DFT results

Within HSEsol, Cu [R-3m] is found to have a density of states within about 0.2 eV of the Fermi energy of 0.235 states/eV per atom and a mean Fermi speed of 13.13 10⁵ m/s. Within PBE0, the Naᵢ⁰ defect in RbNaIrF₆ [#149] (27-atom simulation cell) is found to have a calculated maximum gap around the Fermi energy of 3.236 eV, a calculated E_gap (HOMO-LUMO) of 0.338 eV, a total magnetic moment per cell of 2 Bohr magnetons and a max. atomic spin moment m_s of 0.423 Bohr magnetons. Within PET-OMat-S (machine-learned potential), a neutral Sn vacancy in Sr5Ga2Sn [Fmmm] (32-atom cell, from the pure elements) is found to have an E_f of 2.28 eV. Co₄Ni [#87] was studied in r2SCAN meta-GGA, where its net spin moment equals 1.62 Bohr magnetons per atom. ZrAuZn₂ [#225] was studied in TM, where its density of states within about 0.2 eV of the Fermi energy equals 0.494 states/eV per atom and its mean Fermi speed equals 4.528 10⁵ m/s. A neutral Ag vacancy in Cs4Ag2PBi [Amm2] (32-atom cell, from the pure elements) was studied in SCAN+rVV10 (remark: doubtful: it includes the strain energy of another functional's geometry), where its E_f equals 1.24 eV. The Hf_Sc defect in Sc₃RuAl₃Sn₂ [#189] (1 in every 9 substituted) was studied in DFT (PBEsol), where its substitution energy equals 0.53 eV. Hf₂CuGe₂ [#12] was studied in TASK, where its density of states within about 0.2 eV of the Fermi energy equals 0.342 states/eV per atom. Within TM, RuAlGa [#43] is found to have a calculated bandgap energy of 0.19 eV. Within r2SCAN meta-GGA, the (110) face of V₂Se₃ [#2] (slab thickness = 8.0 Å) (remark: not the ground state; doubtful) is found to have a mean nearest-neighbour distance of 2.437 Å, a film thickness (nucleus to nucleus) of 8.625 Å and a shortest interatomic distance d_min of 2.296 Å. The (110) face of CaY₂Pd [#123] (slab thickness = 10.0 Å) was studied in r2SCAN meta-GGA, where its mean nearest-neighbour distance equals 3.042 Å, its film thickness (nucleus to nucleus) equals 8.053 Å and its shortest interatomic distance d_min equals 2.810 Å. The (100) face of Mg₅Se₄Te [#119] (slab thickness = 8.6 Å) was studied in WC, where its IP equals 5.50 eV.